Computed values

CdInGaS4 (cadmium indium gallium sulfide) (space group P222) was studied in MACE-MPA-0 (machine-learned potential), where its incompressibility equals 36 GPa.
Within DFT-PBEsol, Y4PSe3 (space group Pm-3m) is found to have an incompressibility of 91 GPa.
Cs3Sr intermetallic (space group Pm-3m) (lattice fixed to that of Rb3Sr) was studied in optB88-vdW, where its incompressibility equals 4 GPa.
Within rev-vdW-DF2, B2NP (space group P-6m2) is found to have an incompressibility of 89 GPa.